Computed values

Formula, Symmetry, Theory, Atomic volume [Å3/atom]
SnCdS2, P-3m1, WC, 22.0